DFT results

Calculations on LiCaSb (P4/nmm) with r²SCAN yield a total magnetic moment per atom of 0.00 μB/atom.

Calculations on Ru2Pd3Sb5 (P21/c) with r2SCAN+rVV10 yield a total magnetic moment per atom of 0.00 μB/atom.

With r2SCAN+U, we obtain for Cr₃O₅ (P1̄) a total magnetic moment per atom of 0.00 μB/atom.

Calculations on ordered W₀.₂₅Mo₀.₇₅O₂ (C2/m) with r2SCAN+U yield a total magnetic moment per atom of 0.67 μB/atom.